## AlBO2F2 in Pnma
PBE0 results
calculated energy gap: 9.35 eV